Calculated properties

crystal, space group, system, functional, remark, result, measured
Ru₃VSc₂, #194, -, r2SCAN, -, elastic shear modulus 33 GPa; Young's modulus of elasticity 93 GPa, -
Cs3AlSb2, P21/c, (001) surface, r²SCAN+rVV10, -, surface energy γ 0.27 J m⁻², -
Cu₄HfSi₂(210) surface, #136, -, r2SCAN, -, WF 4.39 eV, -
WBa₃O₆, #14, temperature: 300, HSE06, -, "κL,c (300 K, BTE, HSE06) 0.68 W/m·K", -
Pd₂Ra₅Rb₂Te₂, #164, -, r²SCAN+rVV10, -, elastic shear modulus 4 GPa; Young's modulus of elasticity 10 GPa, -
Zn₃CdSb₈(113̄) surface, #5, -, r2SCAN, may be polar, surface energy γ 0.43 J m⁻², -
wurtzite ZnO, P63mc, (21-30) surface, r2SCAN, -, surface energy γ 1.17 J m⁻², -
Sc6O4Se5, C2/m, -, HSE06, -, calculated band gap 1.92 eV, -
ZrF₂, #194, -, r²SCAN+rVV10, -, density 5.25 g/cm^3; ΔE vs. competing phases 243 meV atom⁻¹; atomization energy per atom 5.75 eV atom⁻¹, -
VOCl, #87, -, r²SCAN+U, -, calculated smallest direct gap 1.08 eV, VOCl (Pmmn): band gap 2.0 eV
VLiN₂(112) surface, #122, -, r2SCAN, -, surface energy γ 1.79 J m⁻², -
Nb₂Zr₃, #166, -, r2SCAN, -, calculated band gap 0.00 eV, -
NiPtO3, R3c, temperature: 300, Boltzmann equation in the hybrid HSE06, -, "mean ratio of phonon linewidth to phonon frequency at 300 K from the Boltzmann equation with HSE06 force constants 0.73 %; ratio of coherences' conductivity κC to total lattice thermal conductivity at 300 K (Boltzmann equation, HSE06) 0.52 %", -
ZnGeAs₂(102) surface, #115, -, r²SCAN+rVV10, -, surface energy γ 0.92 J m⁻², -
Rh₂CaSb₂, #129, -, r2SCAN, -, average volume per atom 21.3 Å³ per atom, -
W₂Sn₃O₉, #176, -, r2SCAN, with spin-orbit coupling, ΔE vs. competing phases 73 meV atom⁻¹, -
SnGeTe₂, #26, -, strained cells' stresses (r²SCAN), -, longitudinal elastic constant cl (input to AMSET) 36 GPa, -
NbKSe₂, #187, -, "G0W0@r²SCAN, with spin-orbit coupling where it matters, averaged at 300 K, over all directions", -, average electron effective mass me* from G0W0 0.65 m_0, -
Zn₂CdSb₃, #14, -, r2SCAN, -, density 6.19 g/cm^3; atomization energy per atom 2.01 eV atom⁻¹, -
NbLiTeSe, #186, -, HSE06, -, calculated smallest direct gap 1.44 eV, -
Ti2TlC, P4/nmm, -, r2SCAN, -, formation energy -0.42 eV atom⁻¹, -
PtCoAgO₄(001) surface, #74, non-spin-polarized, r2SCAN, may be polar, surface energy γ 1.37 J m⁻², -
NbSe₄, #124, -, r2SCAN, -, average volume per atom 22.8 Å³ per atom, -
RuIr4Te6Se4, C2/m, -, "Meep, on r²SCAN+rVV10 with the gap of HSE06", -, polarization extinction ratio (PER) of the wire grid at 365 nm 57.4 dB; 365 nm transmittance as a wire-grid polarizer 59 %, -
Ga₂InN₃, #9, -, r²SCAN+rVV10, -, formation energy -0.50 eV atom⁻¹, -
InSBr(013) surface, #59, -, r2SCAN, -, surface energy γ 0.10 J m⁻², -
WSi, P-6m2, -, r2SCAN, -, B0 230 GPa, -
MgInGaSnP4, I-4, -, HSE06, -, calculated band gap 1.96 eV, -
delafossite InAgO₂, #166, -, "full matrix elements in PBEsol, on HSE06's bands", -, μe from full e–ph matrix elements 380 cm²/Vs, -
GaHg₂Te₃I, #31, -, r²SCAN+rVV10, -, elastic shear modulus 10 GPa; Young's modulus of elasticity 26 GPa, -
Sc₅GeTe₅, #12, -, r²SCAN+rVV10, -, total magnetic moment per atom 0.00 μB per atom, -
orthorhombic CaBr₂, -, -, HSE06, -, total magnetic moment per atom 0.00 μB per atom, -